bare (111)-oriented rhodium surface, ordered monolayer of the amine C6H7N (R-NH2 → RNH2*, R = phenyl), grafting density 4.02 molecules/nm², 2 per simulation cell / BEEF-vdW on rev-vdW-DF2 geometries (remark: this kind of calculation missed its lab check; such changes were mostly too negative) / change in work function on coating: -2.35 eV
uncovered (110) surface of TiO2 with the rutile structure, ordered monolayer of the amine C6H7N (R-NH2 → RNH2*, R = phenyl), grafting density 5.23 molecules/nm², 2 per simulation cell / rev-vdW-DF2 (remark: this kind of calculation missed its lab check; sensitive to the slab's thickness; such changes were mostly too negative; not every molecule is bonded to the surface) / change in work function on coating (the step in the vacuum level, with no band bending): -0.63 eV
bare Ni(111), ordered monolayer of the phosphonic acid C11H26NO3P (R-PO(OH)2 → RPO3H* + ½ H2, R = 11-aminoundecyl), 3.21 molecules per nm², 1 per cell / optB88-vdW on rev-vdW-DF2 geometries (remark: this kind of calculation missed its lab check; such changes were mostly too negative; noisy by about 0.05 eV) / change in work function on coating: -1.46 eV
bare NiAl(110), ordered monolayer of the thiol C12H26S (R-SH → RS* + ½ H2, R = dodecyl), 3.46 molecules per nm², 2 per cell / optB88-vdW on rev-vdW-DF2 geometries (remark: this kind of calculation missed its lab check; such changes were mostly too negative; noisy by about 0.05 eV) / change in work function on coating: -1.02 eV